First-principles data

Task: estimate the r2SCAN+SOC result for O<sub>5</sub>SnW (space group Pmc2<sub>1</sub>, no. 26).
Answer: hole effective mass (harmonic mean over directions) 4.707 m_e

Q: What does mBJ give for alpha-SnCN2H5I3 (space group Amm2) (-1.5% uniaxial strain along [010])?
A: The hole effective mass (harmonic mean over directions) is 0.146 m_e.

Q: What does PBE give for ZrSnHf2Si2O12 (space group C2) (-3% uniaxial strain along [010]) (remark: doubtful)?
A: The hole effective mass (harmonic mean over directions) is 3.058 m_e.

Task: estimate the PBE result for In<sub>2</sub>SSe (space group Pmn2<sub>1</sub>, no. 31) (-0.8% (001) biaxial strain).
Answer: hole effective mass (harmonic mean over directions) 0.624 m_e, strain-induced change in total energy 0.457 meV per atom and ⟨σ<sub>∥</sub>⟩ (tension positive) -0.315 GPa

Task: estimate the PBE result for tetragonal perovskite barium titanate (ε_[001] = -0.8%, uniaxial) (remark: doubtful).
Answer: hole effective mass (harmonic mean over directions) 1.226 m_e

Task: estimate the LDA result for C<sub>4</sub>Si<sub>3</sub>Sn (space group Amm2, no. 38).
Answer: hole effective mass (harmonic mean over directions) 0.463 m_e

Q: What does LDA give for Al<sub>3</sub>AsP<sub>2</sub> (space group P3m1, no. 156)?
A: The hole effective mass (harmonic mean over directions) is 0.307 m_e, the modulus of rigidity (Hill average) is 44.92 GPa, the isotropic Young's modulus in the Voigt–Reuss–Hill (VRH) scheme is 114.5 GPa, the C11 is 153.6 GPa and the C12 is 54.96 GPa.

Task: estimate the PBE+D3(BJ) result for W2Mo2Se5Te3 (space group P3m1) (remark: doubtful: the gap is so narrow that the bands may be inverted).
Answer: hole effective mass (harmonic mean over directions) 1.040 m_e

Task: estimate the PBE result for AgNbO2S (space group Ima2).
Answer: hole effective mass (harmonic mean over directions) 1.183 m_e

Q: What does PBE+D3(BJ) give for S<sub>2</sub>Se<sub>2</sub>SnZr (space group P-3m1, no. 164)?
A: The hole effective mass (harmonic mean over directions) is 0.543 m_e.

Task: estimate the r2SCAN+D4 result for Al6Se5S (space group Cm).
Answer: hole effective mass (harmonic mean over directions) 0.523 m_e

Q: What does PBEsol give for GeH<sub>2</sub>O<sub>4</sub>Sr (space group I-42d, no. 122)?
A: The hole effective mass (harmonic mean over directions) is 2.698 m_e.

Q: What does GLLB-SC give for willemite-II silicon nitride (space group I-43d, no. 220) (remark: doubtful)?
A: The hole effective mass (harmonic mean over directions) is 1.712 m_e.

Task: estimate the optB88-vdW result for Cd<sub>3</sub>PbS<sub>4</sub> (space group R3m, no. 160).
Answer: hole effective mass (harmonic mean over directions) 0.973 m_e

Task: estimate the PBE+D3(BJ) result for GaInS<sub>2</sub> (space group P6<sub>3</sub>mc, no. 186) (+3% (0001) biaxial strain).
Answer: hole effective mass (harmonic mean over directions) 0.204 m_e, strain-induced change in total energy 12.78 meV per atom and ⟨σ<sub>∥</sub>⟩ (tension positive) 2.807 GPa

Q: What does LDA give for Bi<sub>2</sub>MgO<sub>6</sub>Ti (space group R3, no. 146) (-0.8% (0001) biaxial strain) (remark: doubtful)?
A: The hole effective mass (harmonic mean over directions) is 2.206 m_e.